Simulation summary

1. O vacancy with added 2 H near the interface of Hf0.5Zr0.5O2/SiO2 on Si(001), 0.1 Å into the amorphous Hf0.5Zr0.5O2 from interface 2, the first interface of SiO2 with Hf0.5Zr0.5O2: HSE (remark: one site in one model; includes a wider rearrangement of the stack; this method missed its lab check) transition level above valence band of Si (+2/0) 0.23 eV
2. amorphous In-Ga oxide (In:Ga = 1:2), O atom (neighbours Ga at 1.82 Å (which has 4 O), In at 2.13 Å (5 O), In at 2.15 Å (6 O)), defect-free, quenched sample 2, 1 eV broadening, energy scale calibrated to ZnO's measured peak: LAK with a full core hole on r2SCAN geometries (remark: such values missed their lab check; a learned potential made the glass) onset of the O K-edge absorption (where the cross-section reaches 0.25 Mb) 531.97 eV, centroid of the O K-edge absorption (over 528 to 548 eV) 538.59 eV, peak energy of the O K-edge absorption (1st of 2 peaks) 533.3 eV, peak energy of the O K-edge absorption (2nd of 2 peaks) 539.9 eV
3. indium arsenide (InAs) [F-43m, No. 216], iron replacing indium at the intrinsic stacking fault on the (111) plane, charge 0: PBEsol on rescaled r2SCAN geometries (VASP) (remark: not checked against measurements) segregation energy (on the site nearest the fault plane, negative if bound) -0.012 eV, segregation energy (on the lowest site near the fault, negative if bound) -0.016 eV
4. Ge(100)-p(2×2) + 6.3 I/nm², adsorbed on the bare buckled-dimer surface, removal of one surface atom as GeI(g), 1.28 nm² cell: rev-vdW-DF2//r2SCAN+rVV10 (remark: not checked against measurements; an upper bound) removal energy (at the easiest site found, with any ligands taken from the surface) 3.33 eV
5. gallium zinc oxide (amorphous, 1 Ga per 2 Zn), Ga atom (neighbours O at 1.83, 1.86, 2.00 and 2.19 Å; H at 1.67 Å; nearest metal Ga at 2.96 Å; 1.67 Å from the defect) at an O vacancy holding one H (charge 0; as H on metal; the missing O was bonded to 2 Ga and 1 Zn; nearest metals Zn at 1.7 Å, Ga at 2.1 Å, Ga at 2.1 Å, Ga at 3.4 Å and Zn at 3.4 Å): r²SCAN (remark: a learned potential made the glass; it may ionize in a larger cell; this form is never the stable one in HSE06) net s spin on the atom (in its PAW sphere) 0.020 electrons, net p spin on the atom (in its PAW sphere) 0.028 electrons, net d spin on the atom (in its PAW sphere) 0.004 electrons
6. Ni [Fm-3m], Nb on Ni's site next to a vacancy of Ni, in the lowest form on its migration path: GGA-PBEsol (remark: the same calculation in RPBE missed its lab check) lowest principal value of the elastic dipole (positive if it expands the crystal) -0.2 eV, middle principal value of the elastic dipole (positive if it expands the crystal) 3.6 eV, highest principal value of the elastic dipole (positive if it expands the crystal) 4.6 eV
7. amorphous oxide with a metal composition of In:Ga:Zn = 5:1:3, O atom (neighbours In at 2.07 Å (which has 5 O), In at 2.10 Å (5 O), In at 2.18 Å (5 O), In at 2.46 Å (6 O)), defect-free, quenched sample 5, 1 eV broadening, energy scale calibrated to ZnO's measured peak: r2SCAN with half a core hole (remark: not checked against measurements; a learned potential made the glass) peak cross-section of the O K-edge absorption (1st of 2 peaks) 1.01 Mb, peak cross-section of the O K-edge absorption (2nd of 2 peaks) 1.23 Mb
8. amorphous SiO2 with an amorphous Hf0.5Zr0.5O2 overlayer, O atom (bonded to 3 Hf at 2.04 to 2.14 Å; 2.1 Å from the defect's centre; 4.3 Å into the amorphous Hf0.5Zr0.5O2 from the interface) at interstitial H (charge +2; spin moment 1 μB; 5.0 Å into the amorphous Hf0.5Zr0.5O2 from the interface) in a stack: HSE (remark: one small model of the interface) intrinsic-atomic-orbital (IAO) charge of O (ground state) -0.76 e
9. product complex of the gas-phase ligand exchange Mo(CH2CHCH2)Cp(CO)2 + SiCl4 → MoCpCl(CO)2 + SiCl3CH2CHCH2, singlet: ωB97X-D3(BJ) entropy at 298 K and 1 bar relative to the separated reactants -163.7 J/(mol K), total Hirshfeld charge on the first reactant's atoms 0.29 e
10. Ge4Se3S [P-1, No. 2], interstitial tungsten, an ordered alloy: r2SCAN+rVV10 (remark: the spin is unsure; a lower state may be missing) unpaired electrons (charge -4) 0.0, local moment on the W atom (charge +4, in its PAW sphere) 1.39 μB, local moment on the W atom (charge +3, in its PAW sphere) 1.81 μB, local moment on the W atom (charge +2, in its PAW sphere) 1.34 μB, local moment on the W atom (charge +1, in its PAW sphere) 0.67 μB, local moment on the W atom (charge -3, in its PAW sphere) 0.73 μB
11. O vacancy near the Al2O3/As-terminated GaAs(001) interface, 1.8 Å into the amorphous Al2O3 from interface 1, the upper As-terminated (001) face of GaAs against Al2O3: TASK (remark: one site in one model; a metastable level in HSE06; the glass itself may hold the carrier; the same calculation in HSE06 missed its lab check) transition level above valence band of GaAs (0/-1) 1.43 eV, transition level above valence band of GaAs (-1/-2) 1.44 eV
12. transition state of the gas-phase protolysis NbH3Cp2 + HCOOH → NbH3(HCOO)Cp + CpH, singlet path: ωB97X-D3(BJ) magnitude of the imaginary frequency 1089 cm-1, total Hirshfeld charge on the first reactant's atoms 0.10 e